Calculations on LuZnFeO<sub>4</sub> (C2/m) with HSE06 hybrid DFT yield a net moment of 0.00 μB/atom.

With r2SCAN meta-GGA, we obtain for PtAg<sub>2</sub>(01-11) surface (P-3m1) a surface energy of 1.14 J/m2.

Calculations on MgTeO<sub>4</sub> (P2/c) with AFQMC on cohesion (with the RPA's size correction) yield a cohesive energy by AFQMC of 4.277 eV per atom and a share of the cohesive energy that comes from correlation of 51 %.

Calculations on Mo<sub>3</sub>Mn<sub>3</sub>B<sub>8</sub> (Pmm2) with r2SCAN meta-GGA yield an energy of formation of -0.44 eV/atom.

Calculations on CsNiInF<sub>6</sub> (Imma) with r²SCAN+U yield a net moment of 0.00 μB/atom.

With r2SCAN meta-GGA, we obtain for HfNb<sub>2</sub>Mo(112) surface (Immm) a work function of 4.48 eV.

With r2SCAN meta-GGA, we obtain for MoAlGe (Fdd2) a density of 7.25 g/cm³, an energy above competing phases of 9 meV/atom, a cohesive energy of 4.62 eV/atom and a states at Fermi level of 0.58 per eV per atom.

Calculations on Sc<sub>12</sub>Ni<sub>5</sub>Bi (Immm) with r2SCAN meta-GGA yield a volume of 19.9 Å³/atom.

Calculations on defect chalcopyrite MnGa<sub>2</sub>S<sub>4</sub>(121) surface with r2SCAN meta-GGA yield a surface energy of 0.59 J/m2.

Calculations on Li<sub>4</sub>PdAl<sub>3</sub>(101) surface (P-4m2) with r2SCAN meta-GGA yield a surface energy of 0.84 J/m2.

With r²SCAN+rVV10, we obtain for Y<sub>2</sub>SiS (I4<sub>1</sub>/amd) a volume of 23.1 Å³/atom.

With DFT (PBEsol), we obtain for chalcopyrite TlCuSe<sub>2</sub> a net moment of 0.00 μB/atom.